{"formula": "clean TiN(100)", "case": "reaction IiPr → C9H15N2* + H* (by C-H scission, with the H going to the surface's N; IiPr = 1,3-diisopropylimidazol-2-ylidene), lateral cell area: 1.16 nm²", "xc": "r2SCAN+rVV10", "length of the new H-N bond in the product [Å]": 1.02}